Computed values

* TaNbCo4 [F-43m], point defect Fe_Co, on 1 of 16 sublattice sites: PBEsol (remark: doubtful) total spin moment per cell 4.628 μB, largest local magnetic moment (spin contribution) 1.328 μB
* vanadium(V) oxide [Pnma], point defect N_O (site 2 of 4), on 1 of 20 sublattice sites: LDA+U total spin moment per cell 1 μB, largest local magnetic moment (spin contribution) 0.460 μB
* silicon dioxide [P1], point defect Bi_Si (site 3 of 4), with 25% bismuth: LDA total spin moment per cell 1 μB, largest local magnetic moment (spin contribution) 0.178 μB
* CdZnO2 [P3m1], Co substituting for Zn, 1 in 9: PBE total spin moment per cell 3.074 μB, largest local magnetic moment (spin contribution) 2.706 μB
* Al3AsP2 [P3m1], point defect Te_P (site 1 of 2), on 1 of 18 sublattice sites: PBEsol (remark: doubtful) total spin moment per cell 0.234 μB, largest local magnetic moment (spin contribution) 0.003 μB
* Sn3Ge3N8 [R-3m], point defect In_Ge (4-fold site), on 1 of 6 sublattice sites: PBEsol (remark: doubtful) total spin moment per cell 0.937 μB
* HfZrS4 [P-3m1], point defect P_S (site 3 of 4), on 1 of 24 sublattice sites: PBE (remark: doubtful) total spin moment per cell 0.114 μB, largest local magnetic moment (spin contribution) 0.041 μB
* MgCdZnO3 [Cmc21], N substituting for O (next to 1 Cd, 1 Mg and 2 Zn), 16.7% N: r2SCAN total spin moment per cell 1 μB, largest local magnetic moment (spin contribution) 0.295 μB
* CsAgO [I4/mmm], point defect P_O, on 1 of 12 sublattice sites: LDA total spin moment per cell 1 μB, largest local magnetic moment (spin contribution) 0.703 μB
* AlBN2 [Pmc21], point defect Pb_Al, on 1 of 8 sublattice sites: PBE+D3(BJ) total spin moment per cell 0.999 μB, largest local magnetic moment (spin contribution) 0.142 μB
* In2GaAlS6 [R3], point defect Sn_In (site 1 of 2), on 1 of 6 sublattice sites: BLYP (remark: doubtful) total spin moment per cell 0.241 μB, largest local magnetic moment (spin contribution) 0.049 μB
* Ga6P5As [P3m1], neutral point defect Va_As, 48-site supercell: PBEsol (remark: doubtful: the moment doesn't fit the electron count, so bands are partly filled on this k-mesh) total spin moment per cell 0.556 μB, largest local magnetic moment (spin contribution) 0.034 μB